{"formula": "an antiparallel bilayer of GaSe-type AlSe on PtSe2 in AbC BaaB stacking", "case": "sites lettered from the bottom, anions in capitals, strained to a common lattice", "xc": "rev-vdW-DF2", "remark": "not checked against measurements; sensitive to the choice of valence shells", "energy relative to AbC AccA stacking [meV per unit cell]": -1.17, "interlayer distance between facing atomic planes [Å]": 3.115}
{"formula": "a bilayer of GaSe-type GaInS2 (S-In-Ga-S from the bottom) on PtSe2 in AbC CbbC stacking", "case": "sites lettered from the bottom, anions in capitals, strained to a common lattice", "xc": "HSE06-D3(BJ) on r2SCAN+rVV10 geometries", "remark": "not checked against measurements; sensitive to the layer spacing, which this method didn't relax", "energy relative to AbC AccA stacking [meV per unit cell]": 137.34}
{"formula": "an antiparallel bilayer of GaSe-type InS on SnSe2 midway between AbC AccA and AbC BaaB stacking", "case": "sites lettered from the bottom, anions in capitals, strained to a common lattice", "xc": "r2SCAN+rVV10", "remark": "not checked against measurements", "energy relative to AbC AccA stacking [meV per unit cell]": 18.53, "interlayer distance between facing atomic planes [Å]": 3.231, "electrostatic potential difference (vacuum above minus vacuum below) [mV]": -2.8}
{"formula": "bilayer of GaSe-type Ga2SSe (S-Ga-Ga-Se from the bottom) on HfS2 in AbC CbbC stacking", "case": "site letters run upward, cations lowercase and anions uppercase, layers constrained to equal in-plane lattice constants", "xc": "rev-vdW-DF2", "remark": "not checked against measurements; sensitive to the choice of valence shells", "energy relative to AbC AccA stacking [meV per unit cell]": 67.09, "interlayer distance between facing atomic planes [Å]": 3.603}
{"formula": "bilayer of GaSe-type GaInS2 (S-In-Ga-S from the bottom) on SnSe2 in AbC CbbC stacking", "case": "site letters run upward, cations lowercase and anions uppercase, layers constrained to equal in-plane lattice constants", "xc": "rev-vdW-DF2", "remark": "not checked against measurements; sensitive to the choice of valence shells", "energy relative to AbC AccA stacking [meV per unit cell]": 72.63, "interlayer distance between facing atomic planes [Å]": 3.678}
{"formula": "an antiparallel bilayer of GaSe-type AlS on HfS2 with its upper layer shifted 7/12 of the cell's long diagonal from AbC CbbC stacking", "case": "sites lettered from the bottom, anions in capitals, strained to a common lattice, AbC AccA is at 1/3", "xc": "r2SCAN+rVV10", "remark": "not checked against measurements", "energy relative to AbC AccA stacking [meV per unit cell]": 14.90, "interlayer distance between facing atomic planes [Å]": 3.234, "electrostatic potential difference (vacuum above minus vacuum below) [mV]": 30.6}